First-principles data

Y2TiRh3 [P4/mmm] by GGA-PBEsol (remark: without LO-TO splitting) -> ω_max(Γ) 253 1/cm
CuAg4Sn [C2/m] by r²SCAN (remark: without LO-TO splitting) -> ω_max(Γ) 169 1/cm